formula, space group, system, method, remark, highest phonon wavenumber at q = 0 (without LO–TO splitting) [cm^-1], lab value
tetragonal perovskite lead titanate, -, under +1.5% shear between [110] and [001], r²SCAN, without LO-TO splitting, 741, "unstrained PbTiO3 (tetragonal, P4mm): highest zone-centre phonon = 794 cm⁻¹ (single crystal, A1(LO3) mode, Raman)"
TiNiCuAl, No. 216, (001)-plane biaxial strain: +0.5%, HSE12s, without LO-TO splitting, 314, -